{"formula": "LaPtGe3", "sg": "I4mm, no. 107", "xc": "MACE-MPA-0 (machine-learned potential)", "shear modulus (Hill average) [GPa]": 36.12, "Young's modulus (Hill average) [GPa]": 96.24, "elastic constant C11 [GPa]": 143.7, "elastic constant C12 [GPa]": 69.62, "elastic constant C13 [GPa]": 73.95, "elastic constant C33 [GPa]": 138.7}